Computed values

PET-MAD-S 1.6 (machine-learned potential) gives Mg<sub>4</sub>Cd<sub>5</sub>HgTe<sub>10</sub> (space group C222, no. 21) a ΔE<sub>f</sub> of -0.7 eV atom⁻¹.
HSE06+D3(BJ) gives Ta substituting for Nb (4-fold site) in Nb2W2S5Te3 (space group Pm) (1 in 4) (remark: doubtful: it includes the strain energy of another functional's geometry) a substitutional energy of 0.0 eV.
N12 gives a (001) slab of Au<sub>6</sub>Cu<sub>5</sub>In (~13 Å slab cut parallel to {110} of the cubic parent structure, with Ag occupying the outermost Au sites) a DOS within ~0.2 eV of E<sub>F</sub> of 0.267 states/eV per atom.
HSE gives Co<sub>Mn</sub> (15-fold site) in Mn<sub>5</sub>Si<sub>3</sub> (space group P6<sub>3</sub>/mcm, no. 193) (1-in-20 replacement) (remark: doubtful: the cells may be in different spin or electronic states, so their differences needn't come from the stated change) a total magnetic moment per cell of 64.42 μ_B.
PET-MAD-S 1.6 (machine-learned potential) predicts that the (10-10) surface plane of Al<sub>3</sub>AsSb<sub>2</sub> (space group P6<sub>3</sub>mc, no. 186) (7.3-Å-thick slab) has a surface energy σ of 0.6 J/m2.
MACE-MPA-0 (machine-learned potential) predicts that Hf substituting for La (site 1 of 2) in LaZnSn (space group P63/mmc) (1 in 12) has a substitutional energy of 2.3 eV.
vdW-DF predicts that a 2D sheet of Hf<sub>5</sub>SSe<sub>9</sub> (space group Cm, no. 8) (1L) has a calculated energy gap of 0.8 eV.
PET-OMat-S (machine-learned potential) gives Cu<sub>2</sub>Co<sub>8</sub>Ni (space group C2/m, no. 12) an arithmetic mean of the Voigt and Reuss shear moduli of 82.93 GPa, a Young's modulus (Voigt–Reuss–Hill average) of 215.8 GPa, a maximum phonon frequency at Γ (simulation cell) of 268.9 cm-1, a ν (Hill average) of 0.301, a polycrystalline longitudinal sound velocity of 5.688 km s⁻¹ and a S-wave velocity of the polycrystalline material of 3.035 km s⁻¹.
TPSS predicts that TiIr<sub>2</sub>In (space group I4/mmm, no. 139) has a DOS within ~0.4 eV of E<sub>F</sub> of 0.312 states/eV per atom.
HSE gives Sb<sub>As</sub> in AsP<sub>3</sub> (space group R3, no. 146) (1-in-18 replacement) (remark: doubtful: it includes the strain energy of another functional's geometry) a substitutional energy of 0.2 eV.
r²SCAN predicts that Ag<sub>3</sub>Al<sub>7</sub> (space group C2/m, no. 12) has a length of lattice vector a of 20.32 Å, a cell length b of 2.910 Å, a c of 5.606 Å, a crystallographic density D<sub>x</sub> of 5.201 g/cm^3, an average nearest-neighbor distance of 2.794 Å and a lattice angle β of the conventional cell of 99.17 deg.
r²SCAN+rVV10 predicts that the (110) surface plane of V<sub>8</sub>Co (space group I4/mmm, no. 139) (6.2-Å-thick slab) has a DOS within ~0.2 eV of E<sub>F</sub> of 1.316 states/eV per atom.